With r2SCAN with spin–orbit coupling + Boltzmann transport, we obtain for ScPtGa (Pnma) (remark: the same calculation in r2SCAN missed its lab check) an electrical resistivity due to phonon scattering at 673 K, current along a of 55.2 μΩ-cm, a ρb(673 K), phonon-limited of 68.6 μΩ-cm, a c-axis phonon-limited resistivity at 673 K of 120 μΩ-cm and a direction-averaged phonon-limited resistivity at 673 K of 73.2 μΩ-cm.